Simulation summary

rev-vdW-DF2 run on CoSi(100) slab with one Mg atom substituted at the Si site 3.0 Å below its Co/Si-terminated surface finished: Δz of Mg from the topmost clean-surface atoms (positive outward) = -2.94 Å, displacement Δr of Mg from its nominal lattice site = 0.05 Å, distance from the magnesium atom to its nearest cobalt neighbor = 2.43 Å, distance from the magnesium atom to its nearest silicon neighbor = 2.68 Å, net charge on magnesium (Bader partitioning) = 1.50 e, maximum relaxation distance of any host atom = 0.20 Å